Calculated properties

* amorphous multicomponent oxide with In, Ga and Zn cations in a mole ratio of 1:2:1, O atom (bonded to 1 In and 2 Ga at 1.87 to 2.13 Å), melt-quench model no. 1, without defects: DFT (r2SCAN) (remark: such values missed their lab check; a learned potential made the glass) NQCC C_Q for ¹⁷O 6.96 MHz, asymmetry ηQ of the quadrupole coupling tensor 0.12
* thermal ALD of Rh on Rh(111) from Rh(Me-amd)(CO)2, then (CH3)3CNH2, doses: 10 Pa for 2 s then 100 Pa for 10 s, with 5 s purges, Me-amd: N,N'-dimethylacetamidinate: a mean-field microkinetic model on optB88-vdW//rev-vdW-DF2 (worse than guessing on published processes) (remark: this model missed its lab check; the model has no sink for the precursor's carbon, so any that stays limits growth; no growth of Rh, with solid C favoured; that may be false, as this functional puts deposition too far uphill) net growth per cycle (GPC) of Rh at 100 °C 0.011 atoms/nm², net growth per cycle (GPC) of Rh at 200 °C 0.035 atoms/nm²
* Si(100)-(2×1), with one H on each dimer atom, reaction Si-H* + Si3H8 → Si-SiH(SiH3)2* + H2, 1.18 nm² cell: r2SCAN+rVV10 length of the new Si-Si bond in the product 2.35 Å
* Ti impurity at the Sigma 11 (113) symmetric tilt boundary about [1-10] in fcc Al, X_Al substitutional at the GB, distance to GB plane 1.3 Å, one X atom per 0.93 nm²: DFT (r2SCAN) (remark: this method missed its lab check; may depend on the cell's size) E_seg vs. substitutional solute in bulk Al (E_seg < 0: segregation favored) 0.23 eV
* hydroxylated wurtzite ZnO(0001), OH_br density = 5.6 nm⁻² (br = bridging), reaction O-H* + WF6 → O-WF5* + HF (first ligand exchange), surface cell area 1.08 nm²: r2SCAN+rVV10 (remark: the polar slab has an unscreened field) TS distance between the H and F atoms that become bonded 1.17 angstrom, TS distance between the W and O atoms that become bonded 1.93 angstrom, R(O-H) in the transition-state geometry, bond broken 1.17 angstrom, R(W-F) in the transition-state geometry, bond broken 2.35 angstrom, lower bound on the TS imaginary frequency 555 cm⁻¹
* gas-phase reaction Mg(EtCp)2 + HF → Mg(EtCp)F + EtCpH: ωB97M-V//PBE0-D3(BJ) (remark: not checked against measurements; the saddle lies below the separated products; the reactants first form a complex; the barrier from the reactants' complex may be much higher) enthalpy of activation at 298 K (one step, relative to separated reactants) -30.1 kJ/mol, one-step free-energy barrier at T = 298 K and p = 1 bar, measured from the isolated reactants 11 kJ/mol, one-step free-energy barrier at T = 500 K and p = 1 bar, measured from the isolated reactants 40 kJ/mol, one-step free-energy barrier at T = 700 K and p = 1 bar, measured from the isolated reactants 69 kJ/mol
* threefold-coordinated Ga atom with one dangling bond and three N neighbours, near the interface between SiO2 and the polar faces of Al0.25Ga0.75N, 0.6 Å into the Al0.25Ga0.75N from interface 1, the metal face, (0001), of Al0.25Ga0.75N against SiO2, total charge 0, reaction: among the atoms of Ga• + HF, a step that breaks O-H and forms O-H: LC-ωPBE (remark: one path at one site in one model; the reactants have a lower arrangement; not checked against measurements) energy change from the isolated neutral dangling bond and gaseous HF to the initial state -1.00 eV
* amorphous form of Ga2O3, Ga atom (bonded to 4 O at 1.80 to 1.93 Å), melt-quench model no. 1, without defects: r2SCAN with semicore states (remark: such values missed their lab check; a learned potential made the glass) C_Q (e²qQ/h) of ⁷¹Ga -18.6 MHz